Computed values

Zr3S2Se4 (R3), +1% uniaxial strain along [0001] / GFN1-xTB (tight binding) (remark: doubtful: it relaxed to a cell whose proportions differ from the given one's by over 8%; without LO-TO splitting) / maximum zone-center phonon frequency (no LO-TO splitting) 259 cm⁻¹
Y₄AsP₂Te (Cmmm), with the lattice vectors of Sc₄AsP₂Te / r²SCAN (remark: without LO-TO splitting) / maximum zone-center phonon frequency (no LO-TO splitting) 337 cm⁻¹
Bi₂ZnMg₂ (P3m1) / PET-MAD-S 1.6 (machine-learned potential) (remark: without LO-TO splitting) / maximum zone-center phonon frequency (no LO-TO splitting) 255 cm⁻¹
InRuZr₂ (P4/mmm), with the lattice vectors of Zr₂FeIn / PBEsol (remark: without LO-TO splitting) / maximum zone-center phonon frequency (no LO-TO splitting) 222 cm⁻¹